Simulation summary

Si-N bond breaking by H2O (aqueous, Si3N4 cluster model Si(NH2)2F-NHSiH3), +2 explicit H2O, pure H2O, associative by LC-ωPBE-D3(BJ)/SMD//B3LYP-D4 (remark: this method missed its lab check) -> Gibbs free energy of the fourth intermediate (adduct) relative to the separated reactants at 25 °C 8.4 kJ/mol, Gibbs free energy at 25 °C of the fifth transition structure (breaking Si–N bond) referenced to the infinitely separated reactants 33.9 kJ/mol, relative Gibbs energy of the post-reaction complex (25 °C, separated reactants as zero) -63.4 kJ/mol
Cu2O(100) with a bridging OH density of 5.6 nm⁻², as a model of the native oxide on Cu, reaction O-H* + HfCpCl3 → O-Hf(C5H5)Cl2* + HCl (HfCpCl3 = trichloro(cyclopentadienyl)hafnium), 1.43 nm² supercell by optB88-vdW//r2SCAN+rVV10 (remark: r2SCAN+rVV10 missed its lab check on barriers; includes a rearrangement of the surface) -> transition-state energy relative to the adsorbed state 0.63 eV
otherwise H-passivated (110) surface of Ge, band of the torsion of SiH bonded to Ge (mixed with the bend of H bonded to Ge and Si; one mode per cell) at the reacting site after the step SiH3* → SiH* + H2(g) (at two bonded surface atoms (Ge-SiH3 and Ge-H)), cell area 1.4 nm² by rev-vdW-DF2 (remark: not checked against measurements; the product may have lower forms) -> IR intensity per cell with the field normal to the surface 0.3 km/mol
alpha-tantalum metal, substitutional Nb (Nb_Ta) by DFT-PBEsol (remark: this method missed its lab check) -> V_rel -0.1 Å³, slope of the defect formation energy versus biaxial strain in the (110) plane (tensile positive) 2 meV/%, dE_f/dε (uniaxial stress ∥ [100], tensile ε > 0) 0 meV/%
amorphous SiO2 with 4.1×10¹⁴ OH/cm², methoxo(methyl)bis(methylcyclopentadienyl)hafnium adsorbed on a full inhibitor layer of butylphosphonic acid (bound by BuPO3H2 + OH* → PC4H10O3* + H2O; 3.4 per nm²), 1.45 nm² supercell by r2SCAN+rVV10 (remark: not checked against measurements; one patch of a glass that a learned potential made; the slab has a lower form) -> energy of molecular adsorption, with negative values meaning bound -1.01 eV
alpha-Al2O3 [R-3c], interstitial C, net spin 1 μB at charge -1 and 0 μB at charge -2 by r2SCAN + one-dimensional multiphonon theory with HSE06 coupling (remark: depends on where the coupling is taken; such values missed their lab check badly, and real capture can be far faster) -> direct MPE electron capture cross section at 300 K (initial charge -1) 6.7e-18 cm²
adsorbed copper cluster of 4 atoms on clean MgO(100), most favorable adsorption geometry found, cluster unreacted with the surface by r2SCAN+rVV10 (remark: this method missed its lab check) -> −E_form per atom of the adsorbed cluster, relative to isolated adatoms (positive = stable) 1.03 eV, E_detach (one atom to an isolated adatom) 1.63 eV, energy per metal atom referenced to the bulk phase of the metal 1.74 eV, cluster binding energy per atom with respect to atoms in vacuum (> 0 if bound) 2.39 eV, reaction energy for dissociation into adsorbed fragments of 2 and 2 atoms 1.44 eV
the reaction SiH3N(C(CH3)(NCH(CH3)2))(CH(CH3)2)* → SiH2N(C(CH3)(NCH(CH3)2))(CH(CH3)2)* + H* on Ni/Si-terminated NiSi(111) by rev-vdW-DF2 -> Si-H bond length in the transition state (breaking bond) 1.55 Å, ν_imag of the transition state (magnitude, slab frozen) 159 cm-1, Bader charge on the adsorbate in the transition state (net) -0.28 e, change in forward activation energy on including zero-point energy -0.06 eV